Simulation summary

the reaction CH3OH* → CH3O* + H* on Ir(100) by harmonic transition-state theory on r2SCAN+rVV10//rev-vdW-DF2 (remark: the same calculation in rev-vdW-DF2 missed its lab check on barriers) -> log₁₀ of the forward rate constant kf (s⁻¹) at 200 °C 9.1, log₁₀ of the forward rate constant kf (s⁻¹) at 300 °C 9.7, log₁₀ of the forward rate constant kf (s⁻¹) at 400 °C 10.1, log10 of the site-normalized backward rate constant in s⁻¹ at unit coverages, 300 °C 4.2, log10 of the reactive sticking probability at 300 °C 0.0
reaction Rh(acac)(cod)* → Rh(cod)* + acac* on Rh(111) precovered with 15.9 Zn per nm², 1.57 nm² cell, acac: acetylacetonate, cod: 1,5-cyclooctadiene by harmonic transition-state theory on r2SCAN+rVV10//rev-vdW-DF2 (remark: the same calculation in rev-vdW-DF2 missed its lab check on clean surfaces' barriers; the slab's lower magnetic state isn't used; may be too fast, as any rise to the separated fragments isn't counted) -> log₁₀ of the forward rate constant kf (s⁻¹) at 200 °C 12.9, log₁₀ of the forward rate constant kf (s⁻¹) at 300 °C 13.0, log₁₀ of the forward rate constant kf (s⁻¹) at 400 °C 13.1, log10 of the reactive sticking probability at 300 °C 0.0